{"formula": "TlAg₃O₄", "sg": "Fm-3m", "xc": "r2SCAN meta-GGA", "ΔE_f [eV atom⁻¹]": -0.24}